At the DFT-LDA level, NaTl-type lithium aluminide shows an electronic DOS in a window of about ±0.2 eV centered on the Fermi energy of 0.178 states/eV per atom and a mean carrier speed at the Fermi energy of 5.364 10⁵ m/s.

At the DFT (PBE) level, BaCaPb2O6 (P4/mmm) (remark: doubtful) shows an electronic DOS in a window of about ±0.2 eV centered on the Fermi energy of 0.114 states/eV per atom.

According to rev-vdW-DF2, MnNiAs2S6 (C2) (cell parameters taken from MnNiP2S6) has an electronic DOS in a window of about ±0.2 eV centered on the Fermi energy of 0.470 states/eV per atom, a spin polarization ratio near the Fermi energy of -63.24 % and a maximum local spin moment of 1.419 Bohr magnetons.

At the r²SCAN+SOC level, Zr2Ga6C (Fm-3m) shows an electronic DOS in a window of about ±0.2 eV centered on the Fermi energy of 0.559 states/eV per atom.